O vacancy with added F near the amorphous HfO2/amorphous SiO2 interface, d_int = 0.3 Å (in a-HfO2, from interface #1) by HSE06 (remark: one site in one model; not checked against measurements) -> binding energy (positive if bound) relative to interstitial F 4.8 Å into the amorphous SiO2 (Fermi level at the CBM of amorphous HfO2) 2.46 eV